Computed values

Compound & Symmetry & Case & Functional & Electronic density of states near the Fermi level (within about 0.4 eV) [states/eV per atom] \\
\hline
monoclinic LaPd8Cu4 & C2/m & neutral palladium self-interstitial (Pd_i), calculated in a cell of 26 atoms & OFR2 & 0.697 \\
WPtAl & I-4m2 & neutral Al vacancy (next to 4 Al, 4 Pt and 4 W), 24-atom cell & DFT (r2SCAN) & 0.501 \\
monoclinic Ru2Ag3Cu3 & C2/m & - & hybrid DFT (HSE06) & 0.540 \\
monoclinic TaTi2SnS8 & C2/m & neutral missing sulfur atom (VS) (site 3 of 4), calculated in a cell of 24 atoms & rev-vdW-DF2 & 0.376 \\